Simulation summary

Task: estimate the harmonic transition-state theory on optB88-vdW//rev-vdW-DF2 result for cyclo[CCCCHCH]* → CCHCHCC* on Ru(10-15) (remark: the same calculation in rev-vdW-DF2 missed its lab check on barriers).
Answer: log10(kf/s⁻¹) at 200 °C 11.6, log10(kf/s⁻¹) at 300 °C 11.9, log10(kf/s⁻¹) at 400 °C 12.1 and log10 kb(300 °C) in s⁻¹, backward reaction 1.7

Task: estimate the harmonic transition-state theory on optB88-vdW//rev-vdW-DF2 result for the reaction (CH3)3CN* → CH3C(CH2)(CH3)N* + H* on Mo(110) precovered with 7.1 Cl per nm² (1.12 nm² cell) (remark: the same calculation in rev-vdW-DF2 missed its lab check on clean surfaces' barriers; the layer rearranges into a higher form than its reference, and a lower one may exist).
Answer: log10(kf/s⁻¹) at 200 °C 2.5, log10(kf/s⁻¹) at 300 °C 4.3, log10(kf/s⁻¹) at 400 °C 5.5 and log10 of the backward rate constant in site⁻¹ s⁻¹ at 300 °C and unit coverages 9.2

Task: estimate the harmonic transition-state theory on optB88-vdW//rev-vdW-DF2 result for the reaction Ir(EtCp)(cod)* → Ir(cod)* + (EtCp)* on Ir(111) precovered with 0.6 (EtCp) per nm² (1.61 nm² cell, cod: 1,5-cyclooctadiene) (remark: the same calculation in rev-vdW-DF2 missed its lab check on clean surfaces' barriers; a lower path, on which other bonds change too, may exist; the saddle is mainly another motion than the bond's breaking; may be too fast, as any rise to the separated fragments isn't counted).
Answer: log10(kf/s⁻¹) at 200 °C 1.1, log10(kf/s⁻¹) at 300 °C 3.2 and log10(kf/s⁻¹) at 400 °C 4.7

Q: What does harmonic transition-state theory on r2SCAN+rVV10//rev-vdW-DF2 give for the reaction NO* → N* + O* on Rh(211) (remark: the same calculation in rev-vdW-DF2 missed its lab check on barriers; the slab's lower magnetic state isn't used)?
A: The log10(kf/s⁻¹) at 200 °C is 7.6, the log10(kf/s⁻¹) at 300 °C is 8.3, the log10(kf/s⁻¹) at 400 °C is 8.9 and the log10 of the backward rate constant in site⁻¹ s⁻¹ at 300 °C and unit coverages is -1.7.